[PBEsol] Sc-Co-Cd-In compound Sc3Co6CdIn2 (No. 12): near-Fermi-level density of states (DOS, window half-width ≈ 0.4 eV) = 0.930 states/eV per atom, arithmetic mean of the Voigt and Reuss shear moduli = 64.04 GPa, isotropic Young's modulus in the Voigt–Reuss–Hill (VRH) scheme = 167.5 GPa, maximum zone-centre vibrational frequency of the computational cell = 267.5 1/cm, mixing energy relative to ScCo2In and ScCo2Cd in the P4/mmm structure = -3.766 meV per atom, polycrystalline Poisson's ratio ν (Hill average) = 0.307